Simulation summary

polar o-phase (Pca21) Hf0.5Zr0.5O2 (111) film with 3 layers of metal ions and vacuum on both sides, polar axis c, Hf and Zr in alternate planes, in-plane lattice relaxed, with areas as cut, bare by r2SCAN+rVV10 (remark: not checked against measurements; includes the effect of the field from its faces' net charge) → surface excess energy per unit area relative to the parent crystal, averaged over both sides 1.520 J m⁻², ΔE vs. bulk monoclinic (P21/c) 756.1 meV per cation
polar o-phase (Pca21) ZrO2 (111) film with 5 layers of metal ions and vacuum on both sides, polar axis ∥ c, 2 O removed and 2 NH put in instead at each surface of a 46 Å² cell by one-shot HSE06 on r2SCAN+rVV10 orbitals and geometries (remark: not checked against measurements; includes the effect of the field from its faces' net charge) → area-normalized excess energy ΔE/2A (average of both faces, relative to the crystal and free NH3 and H2O at 0 K) 1.904 J m⁻², energy measured from bulk monoclinic (P21/c) and reservoirs of free NH3 and H2O at 0 K 606.3 meV per cation, ΔE per O → NH substitution vs. the bare slab (NH3 in, H2O out, negative if favorable) 0.941 eV
a free-standing (001) film of 6 cation layers cut from polar orthorhombic (Pca21) HfO2, polar axis c, with 1 × (O replaced by 2 F) on each face per 26 Å² cell, faces named by its polarization as cut by r2SCAN on r2SCAN+rVV10 geometries (remark: not checked against measurements; the film left that phase as it relaxed, and what it became depends on the search) → area-normalized excess energy ΔE/2A (average of both faces, relative to the crystal and free HF and H2O at 0 K) -0.005 J m⁻², energy measured from bulk monoclinic (P21/c) and reservoirs of free HF and H2O at 0 K 60.3 meV per cation, vacuum level (VL) offset of the +P face with respect to the −P face -0.14 eV